Relaxed structures from a DFT study of Co substituting for Al at the coincidence interface of Al-terminated θ-CuAl2(001) with N-terminated WC-type TaN(0001)

They can include metastable forms and reference structures, such as a clean host or a free molecule. Learned potentials proposed many of the starting structures, and made any amorphous part.

A periodic cell (Al69CoCu35N60Ta45), relaxed in r2SCAN with the first 48 atoms held:
210
Lattice="6.0007 6.0007 0 -12.0015 6.0007 0 1.5852 -1.3009 23.6396" pbc="T T T"
Al -7.888 7.92 0.048
Al -6.101 5.564 0.121
Cu -2.649 1.955 0.207
Cu -4.348 3.861 0.344
Cu -5.014 10.534 0.313
Cu 1.982 3.506 0.373
Ta 2.414 3.296 19.545
Ta -8.792 6.501 19.523
Ta 0.441 1.294 19.583
Ta -2.379 2.1 19.61
Ta -5.167 2.895 19.628
Ta -8.007 3.704 19.608
Ta -0.363 4.107 19.622
Ta 4.445 5.267 19.611
Ta -6.003 5.741 19.588
Ta 1.62 6.073 19.624
Ta -3.972 7.672 19.572
Ta -6.811 8.509 19.629
Ta -4.737 10.483 19.587
Ta -3.17 4.881 19.679
Ta -1.151 6.881 19.659
N 3.539 2.09 20.931
N -4.884 4.519 20.934
N -5.588 7.357 20.91
N 1.65 0.088 20.95
N -1.157 0.886 21.026
N -3.944 1.644 20.988
N 0.851 2.896 20.973
N -1.916 3.66 20.967
N 5.71 4.121 21.015
N 2.834 4.846 21.013
N -7.643 5.353 20.952
N 0.045 5.705 20.963
N -2.757 6.54 20.968
N -3.585 9.213 20.992
N -0.752 8.518 21.182
Al 0.135 -0.305 21.998
Al -0.708 2.571 22.012
Al -6.489 4.3 21.966
Al 3.184 6.413 22.008
Al -2.411 8.03 22.04
Al -5.239 8.851 21.987
Al 2.431 3.262 22.124
Cu -4.394 6.072 22.137
Al -8.789 6.513 22.086
Al 0.871 7.958 22.419
Cu -2.256 4.601 22.759
Al 0.235 5.35 22.809
Cu -0.278 2.6 0.235
Cu 0.565 7.709 0.592
Cu 4.321 4.409 0.71
Cu -1.974 4.697 0.659
Cu -8.536 5.204 0.705
Cu -5.42 8.017 0.735
Al -10.407 6.844 1.052
Al 2.264 5.919 1.389
Al -3.925 6.077 1.686
Al -3.295 8.964 1.658
Al -1.11 0.731 1.837
Al -1.307 6.968 2.027
Al 0.142 4.256 2.146
Al -6.024 3.804 2.193
Al -3.107 2.76 2.321
Al -7.213 6.77 2.308
Al 3.042 2.77 2.435
Al -5.992 9.966 2.445
Cu 0.76 1.919 3.115
Cu -8.148 4.658 3.118
Cu -2.157 4.89 3.103
Cu 0.822 7.638 3.131
Cu -5.124 7.744 3.155
Cu 3.862 4.881 3.253
Al -9.312 6.758 4.304
Al -1.22 2.784 4.384
Al -4.291 3.869 4.407
Al 2.861 6.815 4.443
Al -3.137 6.869 4.368
Al -4.186 9.836 4.404
Al -6.135 5.711 4.486
Al -0.151 5.769 4.521
Al 5.836 5.823 4.524
Al -7.31 8.707 4.545
Al -1.226 8.722 4.461
Al 1.728 3.855 4.6
Cu -8.233 4.836 5.513
Cu -2.226 4.861 5.501
Cu -5.177 7.816 5.521
Cu 0.795 7.791 5.649
Cu 0.729 1.789 5.736
Cu 3.816 4.801 5.758
Al -3.196 2.905 6.566
Al -0.282 3.834 6.746
Al -4.242 5.766 6.684
Al -7.256 6.891 6.75
Al -6.21 3.855 6.758
Al 1.713 5.706 6.806
Al -10.236 5.782 6.764
Al -1.268 6.874 6.809
Al -3.163 8.813 6.801
Al -6.099 9.798 6.757
Al -1.395 0.92 6.915
Al 2.77 2.702 6.892
Cu -8.234 4.843 7.908
Cu -5.166 7.813 7.912
Cu -2.171 4.871 8.017
Al 0.929 7.835 8.286
Al 3.886 4.753 8.361
Al 0.557 1.775 8.55
Cu -4.414 4.135 8.72
Al -2.346 2.611 9.006
Al -6.206 5.828 9.064
Al -8.899 6.815 9.075
Al -3.356 6.751 9.064
Cu -7.004 8.609 9.224
Cu -0.966 9.222 9.182
Al -5.498 11.006 9.191
Cu -0.146 4.132 9.259
Cu 1.917 5.909 9.332
Cu -0.897 6.625 9.34
Cu -3.614 9.293 9.33
Co -1.293 0.636 9.411
Cu 2.357 3.189 9.358
Al -2.274 8.036 11.193
Al 2.024 1.635 11.34
Al -0.814 2.426 11.292
Al 4.105 3.743 11.251
Al -6.316 4.099 11.323
Al 1.273 4.456 11.268
Al -9.243 4.933 11.251
Al -1.499 5.192 11.265
Al -4.373 6.034 11.344
Al 3.26 6.546 11.338
Al -7.19 6.926 11.285
Al 0.539 7.22 11.266
Al -5.211 8.965 11.259
N 0.84 2.852 12.318
N 2.87 4.862 12.333
N -7.579 5.275 12.305
N -2.733 6.468 12.327
N -5.548 7.303 12.295
N -0.734 8.459 12.324
N -3.542 9.268 12.337
N -1.892 3.692 12.378
N -4.819 4.535 12.393
N 0.066 5.66 12.377
N -10.302 6.088 12.403
N 2.024 7.623 12.396
N -8.354 8.086 12.356
N -6.371 10.021 12.4
N -1.215 0.94 12.457
Ta 0.426 1.261 13.78
Ta -2.385 2.108 13.791
Ta -5.144 2.883 13.773
Ta 2.446 3.277 13.807
Ta -0.352 4.076 13.819
Ta -3.16 4.866 13.771
Ta 4.46 5.29 13.779
Ta -5.968 5.689 13.809
Ta 1.645 6.071 13.826
Ta -8.755 6.477 13.816
Ta -1.154 6.876 13.813
Ta -3.952 7.687 13.797
Ta -6.758 8.479 13.814
Ta -1.963 9.677 13.798
Ta -4.774 10.495 13.767
N 1.632 0.08 15.233
N -1.173 0.89 15.244
N 3.633 2.091 15.247
N 0.833 2.877 15.243
N 5.638 4.087 15.237
N -4.764 4.487 15.236
N 2.846 4.886 15.246
N -7.565 5.273 15.245
N -2.762 6.48 15.245
N -5.555 7.288 15.246
N -0.759 8.485 15.244
N -3.563 9.285 15.236
N -3.974 1.688 15.251
N -1.968 3.695 15.25
N 0.03 5.692 15.264
Ta 0.428 1.285 16.684
Ta -2.369 2.089 16.705
Ta -5.166 2.887 16.708
Ta 2.433 3.289 16.684
Ta -7.96 3.678 16.697
Ta -0.369 4.088 16.71
Ta -3.165 4.885 16.715
Ta 4.437 5.288 16.695
Ta -5.963 5.684 16.697
Ta 1.635 6.089 16.712
Ta -8.767 6.482 16.679
Ta -1.163 6.886 16.719
Ta -3.96 7.679 16.694
Ta -6.764 8.488 16.698
Ta -4.765 10.482 16.684
N 1.617 0.09 18.104
N -1.173 0.888 18.126
N -3.975 1.697 18.148
N 3.626 2.099 18.103
N 0.823 2.887 18.113
N 5.632 4.092 18.131
N 2.839 4.897 18.127
N -7.575 5.289 18.115
N -5.584 7.304 18.116
N -0.768 8.495 18.15
N -3.567 9.287 18.118
N -1.978 3.695 18.154
N -4.773 4.494 18.152
N 0.028 5.698 18.151
N -2.761 6.475 18.153

A periodic cell (Al69CoCu35N60Ta45, net moment 0.8 μB), relaxed in r2SCAN with the first 48 atoms held:
210
Lattice="6.0007 6.0007 0 -12.0015 6.0007 0 1.5852 -1.3009 23.6396" pbc="T T T"
Al -7.888 7.92 0.048
Al -6.101 5.564 0.121
Cu -2.649 1.955 0.207
Cu -4.348 3.861 0.344
Cu -5.014 10.534 0.313
Cu 1.982 3.506 0.373
Ta 2.414 3.296 19.545
Ta -8.792 6.501 19.523
Ta 0.441 1.294 19.583
Ta -2.379 2.1 19.61
Ta -5.167 2.895 19.628
Ta -8.007 3.704 19.608
Ta -0.363 4.107 19.622
Ta 4.445 5.267 19.611
Ta -6.003 5.741 19.588
Ta 1.62 6.073 19.624
Ta -3.972 7.672 19.572
Ta -6.811 8.509 19.629
Ta -4.737 10.483 19.587
Ta -3.17 4.881 19.679
Ta -1.151 6.881 19.659
N 3.539 2.09 20.931
N -4.884 4.519 20.934
N -5.588 7.357 20.91
N 1.65 0.088 20.95
N -1.157 0.886 21.026
N -3.944 1.644 20.988
N 0.851 2.896 20.973
N -1.916 3.66 20.967
N 5.71 4.121 21.015
N 2.834 4.846 21.013
N -7.643 5.353 20.952
N 0.045 5.705 20.963
N -2.757 6.54 20.968
N -3.585 9.213 20.992
N -0.752 8.518 21.182
Al 0.135 -0.305 21.998
Al -0.708 2.571 22.012
Al -6.489 4.3 21.966
Al 3.184 6.413 22.008
Al -2.411 8.03 22.04
Al -5.239 8.851 21.987
Al 2.431 3.262 22.124
Cu -4.394 6.072 22.137
Al -8.789 6.513 22.086
Al 0.871 7.958 22.419
Cu -2.256 4.601 22.759
Al 0.235 5.35 22.809
Cu -0.273 2.597 0.225
Cu 0.597 7.691 0.612
Cu 4.347 4.386 0.716
Cu -1.96 4.683 0.671
Cu -8.522 5.17 0.712
Cu -5.391 7.985 0.748
Al -10.375 6.831 1.032
Al 2.299 5.906 1.423
Al -3.909 6.035 1.715
Al -3.269 8.938 1.681
Al -1.067 0.71 1.812
Al -1.282 6.938 2.05
Al -5.976 3.783 2.221
Al 0.164 4.229 2.15
Al -3.092 2.743 2.326
Al -7.174 6.742 2.317
Al -8.901 8.741 2.438
Al -5.955 9.893 2.444
Cu 0.821 1.891 3.091
Cu -8.111 4.631 3.139
Cu -2.113 4.849 3.135
Cu 3.926 4.853 3.235
Cu 0.851 7.596 3.157
Cu -5.085 7.699 3.194
Al -9.225 6.733 4.346
Al -1.161 2.735 4.373
Al -4.256 3.815 4.437
Al -3.099 6.807 4.409
Al 2.89 6.756 4.42
Al -4.141 9.785 4.431
Al -6.097 5.671 4.51
Al -0.087 5.696 4.55
Al 5.941 5.747 4.481
Al -1.186 8.675 4.476
Al 1.808 3.83 4.609
Al -7.241 8.691 4.604
Cu -8.188 4.784 5.546
Cu -2.161 4.774 5.534
Cu -5.139 7.774 5.575
Cu 0.827 1.741 5.656
Cu 3.915 4.765 5.738
Cu 0.84 7.719 5.668
Al -3.143 2.814 6.594
Al -1.27 0.886 6.695
Al -4.21 5.682 6.704
Al -0.145 3.706 6.81
Al -6.206 3.792 6.781
Al -10.225 5.756 6.812
Al -7.209 6.833 6.795
Al -1.237 6.758 6.819
Al -3.14 8.761 6.785
Al 2.828 2.728 6.916
Al 1.902 5.599 6.859
Al -6.091 9.801 6.951
Cu -2.114 4.682 8.026
Cu -8.243 4.769 7.988
Cu -5.109 7.749 7.987
Al 0.95 7.711 8.232
Cu -4.37 3.998 8.702
Al 0.501 1.414 8.792
Al 4.352 5.139 8.845
Al -2.284 2.16 8.975
Al -6.151 5.734 9.082
Al -3.312 6.538 9.088
Al -8.893 6.803 9.073
Co -5.03 10.914 9.061
Cu -6.998 8.663 9.187
Cu -0.818 9.142 9.213
Cu 2.388 3.257 9.303
Cu -0.183 3.866 9.309
Cu 1.902 5.816 9.325
Cu -0.861 6.496 9.316
Cu -3.396 9.029 9.29
Al -9.228 4.895 11.104
Al -5.196 8.952 11.088
Al 3.999 3.675 11.239
Al 6.038 5.681 11.175
Al -7.19 6.921 11.235
Al 0.509 7.247 11.242
Al -2.269 8.016 11.206
Al 2.03 1.723 11.293
Al -0.83 2.565 11.295
Al -6.317 4.105 11.329
Al 1.235 4.479 11.269
Al -1.532 5.212 11.265
Al 3.167 6.545 11.28
Al -4.397 6.033 11.351
N -1.164 0.887 12.261
N -7.609 5.284 12.286
N -10.38 6.103 12.312
N -2.749 6.478 12.341
N -5.565 7.329 12.277
N -0.748 8.466 12.338
N -3.567 9.289 12.31
N -6.382 10.098 12.298
N 0.837 2.879 12.363
N -1.917 3.713 12.398
N -4.829 4.541 12.407
N 2.848 4.872 12.357
N 0.049 5.674 12.385
N 2.009 7.632 12.389
N -8.366 8.088 12.354
Ta 0.42 1.289 13.795
Ta -2.392 2.109 13.766
Ta -5.155 2.891 13.775
Ta 2.436 3.287 13.817
Ta -0.364 4.09 13.83
Ta -3.173 4.876 13.779
Ta 4.431 5.297 13.791
Ta -5.987 5.704 13.8
Ta 1.634 6.082 13.825
Ta -8.778 6.484 13.787
Ta -1.165 6.886 13.818
Ta -3.969 7.702 13.78
Ta -6.764 8.499 13.785
Ta -1.979 9.689 13.782
Ta -4.773 10.493 13.767
N 1.621 0.089 15.219
N -1.181 0.897 15.23
N -3.975 1.698 15.239
N 3.632 2.092 15.226
N 0.825 2.886 15.244
N -1.98 3.695 15.241
N 5.63 4.097 15.222
N -4.777 4.497 15.232
N 2.837 4.895 15.244
N -7.582 5.288 15.227
N -2.775 6.49 15.241
N -5.571 7.303 15.227
N -0.77 8.496 15.239
N -3.574 9.294 15.22
N 0.023 5.7 15.265
Ta 0.422 1.289 16.685
Ta -2.375 2.093 16.7
Ta -5.173 2.894 16.707
Ta 2.429 3.293 16.687
Ta -7.967 3.685 16.691
Ta -0.376 4.093 16.713
Ta -3.174 4.891 16.714
Ta 4.432 5.294 16.695
Ta -5.971 5.692 16.691
Ta 1.629 6.096 16.713
Ta -8.773 6.488 16.67
Ta -1.171 6.893 16.719
Ta -3.968 7.686 16.688
Ta -6.769 8.494 16.689
Ta -4.771 10.488 16.681
N 1.615 0.093 18.099
N -1.177 0.891 18.122
N -3.977 1.7 18.144
N 3.624 2.1 18.097
N 0.82 2.89 18.111
N 5.629 4.094 18.125
N -4.778 4.497 18.149
N 2.836 4.899 18.124
N -7.58 5.293 18.109
N 0.024 5.701 18.149
N -2.766 6.478 18.15
N -5.589 7.308 18.11
N -0.772 8.499 18.146
N -3.571 9.29 18.113
N -1.983 3.697 18.15

A periodic cell (Al69CoCu35N60Ta45, net moment 0.4 μB), relaxed in r2SCAN with the first 48 atoms held:
210
Lattice="6.0007 6.0007 0 -12.0015 6.0007 0 1.5852 -1.3009 23.6396" pbc="T T T"
Al -7.888 7.92 0.048
Al -6.101 5.564 0.121
Cu -2.649 1.955 0.207
Cu -4.348 3.861 0.344
Cu -5.014 10.534 0.313
Cu 1.982 3.506 0.373
Ta 2.414 3.296 19.545
Ta -8.792 6.501 19.523
Ta 0.441 1.294 19.583
Ta -2.379 2.1 19.61
Ta -5.167 2.895 19.628
Ta -8.007 3.704 19.608
Ta -0.363 4.107 19.622
Ta 4.445 5.267 19.611
Ta -6.003 5.741 19.588
Ta 1.62 6.073 19.624
Ta -3.972 7.672 19.572
Ta -6.811 8.509 19.629
Ta -4.737 10.483 19.587
Ta -3.17 4.881 19.679
Ta -1.151 6.881 19.659
N 3.539 2.09 20.931
N -4.884 4.519 20.934
N -5.588 7.357 20.91
N 1.65 0.088 20.95
N -1.157 0.886 21.026
N -3.944 1.644 20.988
N 0.851 2.896 20.973
N -1.916 3.66 20.967
N 5.71 4.121 21.015
N 2.834 4.846 21.013
N -7.643 5.353 20.952
N 0.045 5.705 20.963
N -2.757 6.54 20.968
N -3.585 9.213 20.992
N -0.752 8.518 21.182
Al 0.135 -0.305 21.998
Al -0.708 2.571 22.012
Al -6.489 4.3 21.966
Al 3.184 6.413 22.008
Al -2.411 8.03 22.04
Al -5.239 8.851 21.987
Al 2.431 3.262 22.124
Cu -4.394 6.072 22.137
Al -8.789 6.513 22.086
Al 0.871 7.958 22.419
Cu -2.256 4.601 22.759
Al 0.235 5.35 22.809
Cu -0.264 2.59 0.248
Cu 0.585 7.693 0.612
Cu 4.343 4.378 0.712
Cu -1.966 4.683 0.668
Cu -8.522 5.145 0.706
Cu -5.408 7.98 0.755
Al -10.363 6.822 1.022
Al 2.303 5.911 1.396
Al -3.913 6.044 1.711
Al -3.286 8.922 1.675
Al -1.073 0.69 1.785
Al -1.302 6.934 2.049
Al 0.158 4.277 2.134
Al -5.967 3.781 2.231
Al -3.125 2.727 2.329
Al -7.184 6.722 2.316
Al -8.906 8.733 2.43
Al -5.977 9.875 2.451
Cu 0.79 1.92 3.032
Cu -8.116 4.602 3.132
Cu -2.134 4.838 3.13
Cu 3.909 4.845 3.232
Cu 0.831 7.571 3.16
Cu -5.104 7.687 3.207
Al -9.279 6.681 4.236
Al -1.186 2.724 4.356
Al 2.879 6.743 4.442
Al -3.121 6.798 4.417
Al -4.157 9.779 4.43
Al -4.278 3.805 4.459
Al -6.129 5.671 4.54
Al 5.916 5.753 4.466
Al -1.203 8.656 4.481
Al 1.803 3.827 4.607
Al -0.106 5.687 4.565
Al -7.302 8.641 4.611
Cu -2.185 4.757 5.53
Cu 0.802 1.761 5.588
Cu -8.207 4.779 5.551
Cu -5.182 7.772 5.594
Cu 3.891 4.75 5.737
Cu 0.827 7.713 5.672
Al -3.11 2.75 6.59
Al -4.237 5.681 6.693
Al -1.188 0.828 6.766
Al -0.169 3.7 6.791
Al -6.232 3.791 6.779
Al -10.08 5.94 6.766
Al -1.262 6.74 6.821
Al -3.157 8.757 6.777
Al -6.096 9.835 6.849
Al 1.892 5.578 6.885
Al -7.286 6.837 6.89
Al 2.787 2.686 6.981
Cu -8.265 4.731 8.025
Cu -2.148 4.653 8.011
Cu -5.121 7.776 8.002
Al 0.936 7.708 8.214
Cu -4.429 4.016 8.666
Al 0.661 1.575 8.8
Al 4.318 5.129 8.878
Al -2.26 2.14 8.992
Co -9.005 6.83 9.034
Al -4.78 10.81 8.985
Al -6.242 5.755 9.098
Al -3.371 6.447 9.099
Cu -7.094 8.595 9.164
Cu -0.782 9.129 9.236
Cu 2.411 3.38 9.299
Cu -0.193 3.954 9.301
Cu 1.876 5.852 9.345
Cu -0.91 6.524 9.318
Cu -3.298 8.896 9.296
Al -9.148 4.92 11.108
Al -5.172 8.918 11.132
Al 2.069 1.68 11.181
Al 4.022 3.695 11.238
Al 5.999 5.727 11.217
Al -7.228 6.949 11.182
Al 0.519 7.247 11.235
Al -2.252 8 11.231
Al -0.811 2.561 11.28
Al -6.306 4.109 11.34
Al 1.251 4.48 11.28
Al -1.534 5.214 11.271
Al 3.171 6.569 11.285
Al -4.406 6.036 11.365
N -1.172 0.905 12.296
N 0.852 2.872 12.339
N -7.595 5.294 12.287
N -10.377 6.096 12.292
N -2.748 6.479 12.349
N -5.57 7.328 12.281
N -8.366 8.1 12.334
N -0.741 8.471 12.345
N -3.559 9.297 12.315
N -6.364 10.105 12.299
N -1.908 3.714 12.397
N -4.823 4.543 12.414
N 2.858 4.887 12.36
N 0.053 5.681 12.384
N 2.01 7.641 12.399
Ta 0.43 1.296 13.788
Ta -2.386 2.116 13.771
Ta -5.151 2.895 13.78
Ta 2.439 3.289 13.803
Ta -7.977 3.693 13.786
Ta -0.357 4.093 13.826
Ta -3.169 4.879 13.782
Ta 4.436 5.302 13.797
Ta -5.986 5.71 13.8
Ta 1.638 6.087 13.827
Ta -8.777 6.492 13.774
Ta -1.16 6.889 13.823
Ta -3.965 7.705 13.786
Ta -6.762 8.503 13.781
Ta -4.766 10.497 13.768
N 1.626 0.093 15.215
N -1.176 0.902 15.232
N -3.972 1.701 15.242
N 3.634 2.096 15.22
N 0.831 2.89 15.239
N -1.975 3.699 15.243
N 5.634 4.099 15.223
N -4.775 4.501 15.235
N 2.839 4.896 15.243
N -7.581 5.293 15.226
N -2.772 6.492 15.244
N -5.57 7.307 15.229
N -0.768 8.499 15.243
N -3.571 9.298 15.223
N 0.026 5.702 15.266
Ta 0.426 1.292 16.683
Ta -2.372 2.095 16.701
Ta -5.171 2.896 16.709
Ta 2.432 3.295 16.683
Ta -7.966 3.688 16.693
Ta -0.373 4.095 16.712
Ta -3.172 4.893 16.716
Ta 4.435 5.296 16.695
Ta -5.97 5.695 16.692
Ta 1.632 6.098 16.713
Ta -8.772 6.491 16.667
Ta -1.169 6.895 16.721
Ta -3.967 7.688 16.69
Ta -6.768 8.497 16.687
Ta -4.769 10.491 16.681
N 1.616 0.095 18.098
N -1.174 0.893 18.122
N -3.976 1.702 18.145
N 3.625 2.101 18.096
N 0.822 2.891 18.11
N 5.63 4.095 18.125
N 2.837 4.899 18.124
N -7.579 5.295 18.109
N 0.026 5.702 18.149
N -5.588 7.309 18.11
N -0.771 8.501 18.147
N -3.57 9.292 18.113
N -1.981 3.698 18.151
N -4.777 4.499 18.15
N -2.764 6.479 18.151

A periodic cell (Al69CoCu35N60Ta45), relaxed in r2SCAN with the first 48 atoms held:
210
Lattice="6.0007 6.0007 0 -12.0015 6.0007 0 1.5852 -1.3009 23.6396" pbc="T T T"
Al -7.888 7.92 0.048
Al -6.101 5.564 0.121
Cu -2.649 1.955 0.207
Cu -4.348 3.861 0.344
Cu -5.014 10.534 0.313
Cu 1.982 3.506 0.373
Ta 2.414 3.296 19.545
Ta -8.792 6.501 19.523
Ta 0.441 1.294 19.583
Ta -2.379 2.1 19.61
Ta -5.167 2.895 19.628
Ta -8.007 3.704 19.608
Ta -0.363 4.107 19.622
Ta 4.445 5.267 19.611
Ta -6.003 5.741 19.588
Ta 1.62 6.073 19.624
Ta -3.972 7.672 19.572
Ta -6.811 8.509 19.629
Ta -4.737 10.483 19.587
Ta -3.17 4.881 19.679
Ta -1.151 6.881 19.659
N 3.539 2.09 20.931
N -4.884 4.519 20.934
N -5.588 7.357 20.91
N 1.65 0.088 20.95
N -1.157 0.886 21.026
N -3.944 1.644 20.988
N 0.851 2.896 20.973
N -1.916 3.66 20.967
N 5.71 4.121 21.015
N 2.834 4.846 21.013
N -7.643 5.353 20.952
N 0.045 5.705 20.963
N -2.757 6.54 20.968
N -3.585 9.213 20.992
N -0.752 8.518 21.182
Al 0.135 -0.305 21.998
Al -0.708 2.571 22.012
Al -6.489 4.3 21.966
Al 3.184 6.413 22.008
Al -2.411 8.03 22.04
Al -5.239 8.851 21.987
Al 2.431 3.262 22.124
Cu -4.394 6.072 22.137
Al -8.789 6.513 22.086
Al 0.871 7.958 22.419
Cu -2.256 4.601 22.759
Al 0.235 5.35 22.809
Cu -0.269 2.615 0.24
Cu 0.589 7.697 0.609
Cu 4.353 4.393 0.702
Cu -1.967 4.7 0.663
Cu -8.515 5.18 0.709
Cu -5.377 7.987 0.738
Al -10.358 6.836 1.003
Al 2.312 5.932 1.409
Al -3.907 6.036 1.717
Al -3.264 8.955 1.661
Al -1.056 0.717 1.764
Al 0.16 4.312 2.114
Al -1.289 6.976 2.059
Al -5.926 3.811 2.249
Al -3.077 2.773 2.322
Al -7.142 6.754 2.305
Al -8.869 8.768 2.406
Al -5.948 9.903 2.435
Cu 0.825 1.968 2.993
Cu -8.08 4.638 3.125
Cu -2.094 4.88 3.131
Cu 3.938 4.886 3.203
Cu 0.869 7.61 3.154
Cu -5.061 7.721 3.188
Al -9.212 6.737 4.231
Al -1.135 2.777 4.352
Al 5.942 5.826 4.407
Al -3.067 6.835 4.411
Al 2.933 6.807 4.413
Al -4.127 9.817 4.409
Al -4.216 3.834 4.462
Al 1.838 3.924 4.545
Al -6.064 5.695 4.51
Al -1.15 8.694 4.489
Al -0.075 5.738 4.56
Al -7.246 8.686 4.556
Cu 0.896 1.819 5.522
Cu -8.171 4.82 5.53
Cu -2.13 4.794 5.535
Cu -5.109 7.803 5.567
Cu 3.939 4.846 5.683
Cu 0.888 7.747 5.682
Al -3.011 2.753 6.56
Al -4.178 5.723 6.697
Al -10.208 5.855 6.668
Al -0.972 0.846 6.838
Al -0.081 3.69 6.822
Al -6.178 3.842 6.78
Al -1.212 6.806 6.818
Al -7.196 6.884 6.792
Al -3.118 8.81 6.79
Al -6.16 9.793 6.782
Al 2.837 2.826 6.858
Al 1.983 5.64 6.903
Cu -2.066 4.72 8.002
Cu -8.258 4.855 7.971
Cu -5.099 7.839 8
Al 1.019 7.778 8.233
Cu -4.318 4.068 8.697
Al -2.089 2.223 8.93
Al 4.264 5.269 8.921
Al -4.981 10.743 8.947
Al -9.097 6.921 8.985
Al -6.15 5.781 9.068
Al -3.299 6.553 9.086
Cu -7.077 8.727 9.122
Cu -6.765 3.205 9.182
Co 0.176 1.05 9.25
Cu 2.358 3.344 9.263
Cu -0.139 3.931 9.31
Cu -0.833 6.544 9.319
Cu -3.29 9.044 9.332
Cu 1.834 5.864 9.359
Al -0.023 -0.228 11.241
Al 1.926 1.702 11.215
Al 3.978 3.674 11.229
Al -9.179 4.88 11.186
Al -1.515 5.183 11.248
Al -7.226 6.926 11.205
Al -2.233 7.978 11.207
Al -5.171 8.905 11.158
Al -0.765 2.509 11.265
Al -6.315 4.104 11.326
Al 1.237 4.477 11.287
Al -4.389 6.026 11.348
Al 3.153 6.544 11.3
Al 0.514 7.242 11.259
N -1.206 0.896 12.34
N -7.601 5.285 12.294
N -10.379 6.08 12.321
N -2.749 6.471 12.343
N -5.573 7.319 12.273
N -8.39 8.081 12.324
N -0.747 8.466 12.341
N -3.572 9.284 12.343
N -6.378 10.105 12.274
N 0.836 2.877 12.376
N -1.902 3.692 12.384
N -4.832 4.539 12.403
N 2.84 4.869 12.369
N 0.045 5.673 12.394
N 2.005 7.633 12.404
Ta 0.416 1.285 13.809
Ta -2.394 2.109 13.774
Ta -5.157 2.891 13.779
Ta 2.431 3.279 13.814
Ta -0.367 4.085 13.83
Ta -3.172 4.871 13.774
Ta 4.422 5.291 13.804
Ta -5.989 5.704 13.799
Ta 1.629 6.079 13.835
Ta -8.783 6.485 13.784
Ta -1.167 6.881 13.822
Ta -3.97 7.696 13.789
Ta -6.773 8.497 13.777
Ta -1.98 9.684 13.792
Ta -4.778 10.489 13.779
N 1.62 0.085 15.224
N -1.186 0.894 15.24
N -3.979 1.696 15.246
N 3.63 2.089 15.223
N 0.823 2.884 15.247
N -1.982 3.694 15.243
N 5.626 4.091 15.226
N -4.779 4.496 15.232
N 2.832 4.89 15.249
N -7.584 5.287 15.228
N -2.777 6.486 15.242
N -5.575 7.301 15.228
N -0.772 8.494 15.243
N -3.576 9.291 15.227
N 0.019 5.697 15.269
Ta 0.421 1.287 16.69
Ta -2.377 2.092 16.703
Ta -5.175 2.893 16.709
Ta 2.427 3.29 16.688
Ta -7.969 3.684 16.695
Ta -0.378 4.092 16.715
Ta -3.176 4.89 16.714
Ta 4.43 5.291 16.7
Ta -5.973 5.691 16.692
Ta 1.627 6.094 16.716
Ta -8.774 6.486 16.67
Ta -1.173 6.891 16.721
Ta -3.97 7.684 16.691
Ta -6.772 8.492 16.688
Ta -4.774 10.486 16.685
N 1.615 0.092 18.1
N -1.178 0.89 18.124
N -3.979 1.7 18.146
N 3.624 2.099 18.097
N 0.819 2.889 18.113
N 5.628 4.092 18.127
N -4.778 4.497 18.149
N 2.834 4.898 18.126
N -7.58 5.293 18.11
N -5.59 7.307 18.11
N -0.773 8.498 18.147
N -3.572 9.289 18.114
N -1.984 3.697 18.152
N 0.023 5.7 18.15
N -2.767 6.477 18.151
